Simulation summary

formula & symmetry & system & functional & result & experiment \\
\hline
Y2CrO6 & I-42m & - & hybrid DFT (HSE06) & calculated band gap Eg 3.7 eV & - \\
Mo3Si4 & I4/mmm & - & DFT (r2SCAN) & E_form -0.4 eV atom⁻¹ & - \\
ScZr2Bi & Cmcm & - & linear response in r²SCAN & electron-phonon interaction constant λ 0.49 & - \\
Ti5GeSi2 & Cmcm & - & DFT (r2SCAN) & resistivity ρ at 300 K 51 μΩ-cm & - \\
Rb3O & P63/mcm & - & DFT (r2SCAN) & mean atomic volume 56 Å^3/atom & - \\
MgSb2Se4 & C2/m & temperature: 300 & r²SCAN+rVV10 & r2SCAN Boltzmann-transport lattice thermal conductivity κl along the best-conducting direction at 300 K 2.95 W/(m·K); isotope-pure κph at T = 300 K, averaged over directions (BTE, r2SCAN) 1.61 W/(m·K); τ_4ph⁻¹/τ_tot⁻¹ for heat-carrying modes (r2SCAN-BTE, T = 300 K) 6.4 %; cutoff MFP giving half of the total lattice thermal conductivity at 300 K by the BTE with the r2SCAN meta-GGA 16.9 nm; aa component of the lattice thermal conductivity tensor at 300 K (BTE with r2SCAN force constants) 1.29 W/(m·K); r2SCAN lattice thermal conductivity κL in the b direction at 300 K from the phonon Boltzmann equation 2.95 W/(m·K) & - \\
BiScO4 & P2/c & - & HSEsol & mean atomic volume 12 Å^3/atom & - \\
In2AlAsSe3 & P1 & temperature: 300 & r²SCAN+rVV10 & κL along c at 300 K (r2SCAN-BTE) 5.43 W/(m·K) & - \\
CdZnSi2P4 & I-4 & temperature: 300, grain: 20, mass of: Si, mass: 89.0 & Boltzmann equation in r²SCAN, with Si's mass set to 89 & κl,avg (300 K, BTE, r2SCAN, mass of one element modified) 22.63 W/(m·K); lattice thermal conductivity along the most conductive direction at 300 K (BTE, r2SCAN, atomic mass of one element changed) 23.04 W/(m·K); κ_lat along the lowest-conductivity axis (T = 300 K, BTE, r²SCAN, mass of one atomic species changed) 22.42 W/(m·K); κ_lat anisotropy ratio (max/min) at 300 K from the r2SCAN phonon BTE with mass substitution on a single element 1.03; direction-averaged κL at 300 K without isotope scattering (r2SCAN phonon BTE, modified atomic mass for one element) 23.75 W/(m·K); mean relative phonon linewidth at 300 K (BTE, r2SCAN, one element's mass changed) 0.72 % & - \\
Ge3As2P & C2/m & - & DFT (r2SCAN) & D_calc 4.57 g/cc; formation energy ΔEcp relative to the most competing phases 1 meV per atom; cohesion energy 3.51 eV atom⁻¹ & - \\
CaMnC & P4/nmm & - & DFT (r2SCAN) & largest site-resolved magnetic moment 1.88 μ_B; Js 0.00 T; Fermi-level spin polarization magnitude 0.00 %; magnetic energy difference ΔE = E_other − EFM (lowest-energy other order) -12 meV per magnetic atom & - \\
Na4CdP2 & R-3m & - & hybrid DFT (HSE06) & calculated smallest direct gap 1.58 eV; calculated Eg (with SOC) 1.40 eV; D_calc 2.38 g/cc; formation energy ΔEcp relative to the most competing phases -1 meV per atom & - \\
MgCdSn2As4 & I-4 & - & r²SCAN+rVV10 & mean atomic volume 28 Å^3/atom & - \\
NaSCN & Pnma & - & HSEsol & E_form -0.4 eV atom⁻¹ & formation enthalpy -175 kJ/mol, or -0.453 eV/atom (298 K) \\
NbI2Br2 & Immm & temperature: 900, carriers: holes, doping: 19 & AMSET, without screening, in r²SCAN with spin-orbit coupling & μh (AMSET, 900 K) 0.0 cm²/Vs; Seebeck coefficient calculated with AMSET at 900 K and a hole concentration of 10¹⁹ cm⁻³ 671 uV/K; AMSET power factor S²σ at optimal hole doping at 900 K 4.1 μW/(cm K²) & - \\
Zn3Al2Te6 & C2 & - & HSEsol & high-frequency dielectric constant 7.36; frequency of the lowest-lying optic mode at the zone centre 53 cm^-1; max. Gamma-point phonon frequency (incl. LO/TO splitting) 360 cm^-1 & - \\